DFT results

## VFeP2 (#31)
r2SCAN results
volume: 13 Å³/atom

## Pa2UMo (#225)
PBE results
formation energy: 0.2 eV/atom